1. Nb6Ni16Si7 (space group Fm-3m), (111) surface, no spin: r²SCAN surface energy 2.62 J/m²
2. HgMn₂Te₄ (space group Fd3̄m), (111) face: r²SCAN surface energy 0.37 J/m²
3. Y₂Zr₃Si₄ (space group P4₁2₁2), (221) face: r²SCAN surface energy 1.72 J/m²
4. CdSnAsP (space group I212121), (011) surface: r²SCAN surface energy 0.69 J/m²
5. GdFe2Ge2 (space group I4/mmm), (103) surface: r²SCAN surface energy 1.24 J/m²
6. tetragonal Fe2B (space group I4/mcm), (310) surface: r²SCAN surface energy 2.98 J/m²
7. HoRh3Si7 (space group R-3c), (21-31) surface: r2SCAN+rVV10 surface energy 1.85 J/m²
8. Ti₄VGe₃ (space group I4/mcm), (001) face: r²SCAN surface energy 1.84 J/m²
9. LiSbTe₂ (space group R3̄m), (101̄7) face: r2SCAN+rVV10 surface energy 0.38 J/m²
10. Nb₂O₂(Se₂O₅)(SeO₃)₂ (space group Pc), (100) face: r²SCAN surface energy 0.46 J/m²
11. CaMg₄Ir (space group Pmma), (102) face: GGA-PBEsol surface energy 0.81 J/m²
12. Nb₈Ru (space group Fmmm), (012) face: r2SCAN+rVV10 surface energy 2.84 J/m²
13. NiVTe2 (space group P-3m1), (10-13) surface: r²SCAN surface energy 0.48 J/m²
14. Sn₂MoO₆ (space group P2₁/c), (001) face: r²SCAN surface energy 0.51 J/m²
15. KBaBAs₂O₈ (space group Cc), (110) face: r²SCAN (remark: may be polar) surface energy 0.65 J/m²
16. Ti₃NbAl₂ (space group P3̄m1), (112̄0) face: r2SCAN+rVV10 surface energy 2.34 J/m²
17. Ta2Fe3Ga (space group P63/mmc), (20-23) surface: r²SCAN surface energy 2.83 J/m²
18. double perovskite strontium yttrium niobate, (111̄) face: r²SCAN surface energy 1.16 J/m²
19. TlFe₂Cl₆ (space group C2/c), (010) face: r²SCAN surface energy 0.08 J/m²
20. IrB₃ (space group P6₃/mmc), (202̄1) face: r²SCAN surface energy 1.77 J/m²
21. YZrFe₄ (space group F4̄3m), (111) face: r²SCAN surface energy 1.88 J/m²
22. Ta₅V (space group Cmmm), (010) face: r²SCAN surface energy 2.58 J/m²
23. PrAgAl₂ (space group R3̄m), (101̄4) face: r²SCAN surface energy 1.26 J/m²
24. Tm₄NiIn (space group F4̄3m), (111) face, nonmagnetic calculation: r²SCAN surface energy 1.15 J/m²
25. HfNb₂C₃ (space group I4/mmm), (001) face: r²SCAN surface energy 1.62 J/m²
26. Lu₂CoGa₈ (space group P4/mmm), (100) face, nonmagnetic calculation: r²SCAN surface energy 1.16 J/m²
27. FeCoB (space group Fmmm), (113) face: r²SCAN surface energy 2.64 J/m²
28. arsenopyrite-type RuSbTe, (001) face: r2SCAN+rVV10 surface energy 1.10 J/m²
29. olivine-type cadmium orthogermanate (space group Pnma), (301) face: r2SCAN+rVV10 surface energy 1.04 J/m²
30. Pd₂Te (space group Pnma), (010) face: r2SCAN+rVV10 surface energy 0.54 J/m²
31. CsHg₃Bi (space group Cmcm), (201) face: r2SCAN+rVV10 surface energy 0.44 J/m²
32. Cu₄AgSn (space group F4̄3m), (211) face: r²SCAN surface energy 1.25 J/m²